Al$_2$AsSb [R3m] was studied in PBE, where its volume equals 26.7 Å³/atom.